Calculations on hexagonal CaFe₂Al₉ (P6/mmm, hexagonal) with r2SCAN with spin–orbit coupling yield a magnetic anisotropy energy density of 0.060 MJ/m³ and a MAE of 0.039 meV per magnetic atom.

Calculations on a cubic SiC₂N₄(111)/cubic Mg₂Sn(111) junction with r2SCAN+rVV10 yield a work per unit area to separate the interface into two free surfaces of 0.61 J/m^2.

With r2SCAN with HSE06 band edges, we obtain for a Caᵢ center in monoclinic Ca₄Ta₂O₉ (P2₁/c, monoclinic) (under the most favorable growth conditions for the defect) (remark: further charges may be stable) a defect formation energy at mid-gap of 1.40 eV.

Calculations on a Te_Sb center in schafarzikite-type MgSb₂O₄ with r2SCAN with HSE06 band edges yield an E_c − ε(-/3-) of 0.12 eV.

Calculations on triclinic In₂TaBr₈ (P-1, triclinic) with r2SCAN+rVV10 shifted to the HSE06 gap yield a refractive index at 589 nm of 1.70.

With r2SCAN, we obtain for orthorhombic LaNi₂Au (Pmma, orthorhombic) a principal component of the electric field gradient at the gold site of -24.7 ×10²¹ V/m² and a η_Q(Au) of 0.22.

With r2SCAN, we obtain for orthorhombic La₄Cu₃Au (Pmm2, orthorhombic) a principal component of the electric field gradient at the gold site of 24.1 ×10²¹ V/m², a η_Q(Au) of 0.16, a magnitude of C_Q(Au) of 319 MHz and a frequency of the uppermost Au NQR line of 160 MHz.

Calculations on a Sm_Ba center in trigonal Ba₃P₆O₆N₈ (P-3, trigonal) (Wyckoff 1a, (x, y, z) = (0, 0, 0), μ_i fixed by the compound's decomposition products) with r2SCAN with HSE06 band edges yield an E_f(q = +1, E_F = E_VBM) of -1.08 eV.

Calculations on rhombohedral Zr₃Fe₈In (R3m, rhombohedral) with r2SCAN with spin–orbit coupling yield a m_orb(In) for M ∥ c of 0.002 μ_B and an In orbital moment for magnetization along the a axis of 0.004 μ_B.

With r2SCAN+rVV10, we obtain for a tetragonal NbIr(100)/cubic ZnGa₂O₄(100) junction (remark: this method failed a lab check: work of separation) a work per unit area to separate the interface into two free surfaces of 3.01 J/m^2.

Calculations on orthorhombic BiAsS₃ (Pnma, orthorhombic) with HSE06 with spin–orbit coupling yield an intrinsic a-axis conductivity per unit relaxation time (σ_a/τ) at T = 600 K of 3.1e-05 ×10¹⁸ per Ω m s, a σ_bb/τ at zero doping and T = 600 K of 9.3e-05 ×10¹⁸ per Ω m s and an intrinsic σ/τ along c at 600 K of 1.7e-05 ×10¹⁸ per Ω m s.

Calculations on tetragonal Ni₁₅PtAl₄ (P4/mmm, tetragonal) with r2SCAN with spin–orbit coupling yield a magnetic anisotropy energy density of -2.77 MJ/m³ and a MAE of -0.24 meV per magnetic atom.

With r2SCAN, we obtain for monoclinic Li₆AsS₅I (Cc, monoclinic) a m* (hole polaron) of 3.4 mₑ.

With r2SCAN, we obtain for cubic YAu₄Bi (F-43m, cubic) a DOS at E_F with SOC of 0.18 per eV per atom.

With r2SCAN, we obtain for tetragonal Ti₂IrIn (P4/mmm, tetragonal) a principal component of the electric field gradient at the iridium site of -4.68 ×10²¹ V/m² and a η_Q(Ir) of 0.00.

Calculations on hexagonal CaZrAu₂Ga₂ (P-6m2, hexagonal) with r2SCAN yield a principal component of the electric field gradient at the gold site of 39.4 ×10²¹ V/m², a η_Q(Au) of 0.00, a magnitude of C_Q(Au) of 522 MHz and a frequency of the uppermost Au NQR line of 261 MHz.

With r2SCAN with HSE06 band edges, we obtain for interstitial N in Ba5Si2N6 (P212121) (in equilibrium with the phases into which the crystal would decompose) a defect formation energy at mid-gap of 1.49 eV.

Calculations on monoclinic Sr₂Zr₃O₈ (C2/m, monoclinic) with r2SCAN yield a m* (hole polaron) of 12 mₑ.

With r2SCAN with spin–orbit coupling, we obtain for CsMn2P2 (I4/mmm) a m_orb(Mn) for M ∥ c of 0.005 μ_B and a Mn orbital moment for magnetization along the a axis of 0.008 μ_B.

Calculations on orthorhombic Zn₂SiO₅ (Imm2, orthorhombic) with r2SCAN yield a powder SHG coefficient of 0.39 pm/V.

Calculations on Ag3In8Ga (Pm-3m) with r2SCAN yield an E above hull of 3 meV per atom.

Calculations on trigonal Cs₂NaCrBr₆ (P-3m1, trigonal) with r2SCAN with spin–orbit coupling yield an orbital magnetic moment of chromium with spins along [−0.17 0.17 1] of 0.016 μ_B and an orbital magnetic moment of bromine with spins along [−0.17 0.17 1] of 0.003 μ_B.

Calculations on an orthorhombic Ag₃Sn(100)/monoclinic Ni₃Sn₄(100) junction with r2SCAN+rVV10 yield a work per unit area to separate the interface into two free surfaces of 1.69 J/m^2 and a work function of Ag₃Sn minus that of Ni₃Sn₄ of 0.04 eV.

With r2SCAN with spin–orbit coupling, we obtain for orthorhombic Hf₂ZrCo₃ (Cmmm, orthorhombic) a m_orb(Zr) for M ∥ c of -0.022 μ_B, an orbital moment μ_L of Hf for b-axis magnetisation of -0.015 μ_B and an orbital moment μ_L of Zr for b-axis magnetisation of -0.012 μ_B.